Computed values

According to PBE0-D3(BJ)/SMD//B3LYP-D4, the reaction HF + SiH(GeH3)2(SiH3) → SiHF(GeH3)2 + SiH4 in aqueous solution (undissociated molecules at 1 mol/L in pure water, no explicit solvent) (remark: checked against only a few measurements; the continuum hydrates HF too weakly) has a Gibbs free energy change for the reaction at 25 °C of -72.3 kJ mol⁻¹.
According to PBE0-D3(BJ)/SMD//B3LYP-D4, the aqueous reaction H2O2 + H10OSi5 (SMILES O[SiH]1[SiH2][SiH2][SiH2][SiH2]1) → H2O + H10O2Si5 (SMILES O[SiH]1O[SiH2][SiH2][SiH2][SiH2]1) (undissociated molecules at 1 mol/L in pure water, no explicit solvent) (remark: checked against only a few measurements) has a Gibbs free energy change for the reaction at 25 °C of -497.8 kJ mol⁻¹.